DFT results

HSE06 on r2SCAN geometries run on SnO2:V (P42/mnm, 4.17% of the Sn sublattice, [V] = 1.1×10²¹ cm⁻³), periodic neutral impurities, r2SCAN lattice of the undoped host, spin-orbit coupling neglected (remark: not checked against measurements) finished: M_rms·V_cell for dopant scattering of electrons (q = 0.65 Å⁻¹, states 1.50 eV from Ec) = 56 eV Å³
HSE06 on r2SCAN geometries run on F-43m AlP containing 3.8×10²⁰ cm⁻³ of Te_P defects (1.56% of P sites), periodic neutral impurities, r2SCAN lattice of the undoped host, spin-orbit coupling neglected (remark: not checked against measurements) finished: M_rms·V_cell for dopant scattering of electrons (q = 1.15 Å⁻¹, states 0.00 eV from Ec) = 120 eV Å³
LAK on r2SCAN geometries run on anatase TiO2 (I41/amd) with Hf on 3.12% of the Ti sites (9.1×10²⁰ cm⁻³), periodic array of neutral dopants, at the undoped r2SCAN lattice, no spin-orbit coupling (remark: not checked against measurements) finished: M_rms·V_cell for dopant scattering of electrons (q = 0.66 Å⁻¹, states 0.12 eV from Ec) = 39 eV Å³
LAK on r2SCAN geometries run on anatase TiO2 (I41/amd) with Zr on 6.25% of the Ti sites (1.8×10²¹ cm⁻³), periodic array of neutral dopants, at the undoped r2SCAN lattice, no spin-orbit coupling (remark: not checked against measurements) finished: M_rms·V_cell for dopant scattering of electrons (q = 0.66 Å⁻¹, states 0.12 eV from Ec) = 35 eV Å³